Computed values

compound & case & functional & remark & Zr-O internuclear distance across the new bond in the optimized product structure [Å] \\
\hline
low-cristobalite SiO2(101) with 4.9 single silanol groups per square nanometre & reaction O-Zr(NMe2)3* + OH → O-Zr(NMe2)2(OH)* + NMe2 (ligand's substitution by a radical; following O-H* + Zr(NMe2)4 → O-Zr(NMe2)3* + HNMe2; the grafted Zr is bonded to one O and one OH of the surface), surface supercell of 1.63 nm² & r2SCAN+rVV10 & the starting surface has a lower form & 2.03 \\